HSE06 run on WMoS4, isolated sheet, isotropic in-plane strain of -1.5% finished: electron affinity = 3.78 eV
PBE run on Sc3In2GaSe6Te3, sheet (remark: doubtful) finished: electron affinity = 5.13 eV